Computed values

cubic PdAgZn2 (Fm-3m) | PET-OMAD-S (machine-learned potential) | compression modulus 131 GPa
tetragonal Rb2ZnO2 (I4/mmm) | LDA | compression modulus 40 GPa
monoclinic CsRbThSnS4 (P2/m) | MACE-MPA-0 (machine-learned potential) | compression modulus 34 GPa
Ti6CSb (R-3) | MACE-MPA-0 (machine-learned potential) | compression modulus 127 GPa
monoclinic Mg5ZnSe6 (Cm) | PBEsol | compression modulus 50 GPa
rhombohedral ScAuO2 (R-3m) | PBEsol | compression modulus 151 GPa
monoclinic Ba2Ag5BiSe5S (Cm) | PET-MAD-S 1.6+D3(BJ) (machine-learned potential) | compression modulus 51 GPa
orthorhombic MgZn2Se3 (Cmc21) | SevenNet-l3i5 (machine-learned potential) | compression modulus 52 GPa
cubic Mg3CdSe4 (P-43m) | r2SCAN | compression modulus 51 GPa
CsH2SI (Pmma) | PET-OMat-S (machine-learned potential) (remark: doubtful: it relaxed to a cell whose proportions differ from the given one's by over 8%) | compression modulus 6 GPa
orthorhombic La4O4TeS (Cmmm) | PBEsol | compression modulus 75 GPa
SrCaMgPSb (Cmc21) | PBEsol | compression modulus 42 GPa